Simulation summary

* orthorhombic Ga3AsSb2 [Imm2]: DFT (LDA) average volume per atom 25.8 Å3/atom
* BaSrTi2O6 [I4mm]: rigid-ion Morse (force field) (remark: doubtful) average volume per atom 12.5 Å3/atom
* Ta2AsP [Imm2]: DFT-PBEsol average volume per atom 16.3 Å3/atom
* tetragonal Cu3FeSb2 [P4mm]: MACE-MPA-0 (machine-learned potential) average volume per atom 16.0 Å3/atom